Calculated properties

crystal & case & theory & remark & Ir 4f7/2 core-level binding energy relative to EF (calibrated against one experimental peak) [eV] & Ir 4f7/2 BE shift from the substrate signal [eV] \\
\hline
(2×2)-O_fcc/Ir(111) at θ_O = 0.25 & surface Ir atom (bonded to 9 Ir, and to Br and Ti of the adsorbate; 1.2 Å below the adsorbate-free surface's top heavy atom) beside intact adsorbed TiBr4, surface coverage 0.98 nm⁻² & PBEsol ΔSCF on r2SCAN+rVV10 geometries & its lab check passed, but had no case like this; at best metastable, as a reacted form is lower; a bond of the surface opens & 60.54 & -0.27 \\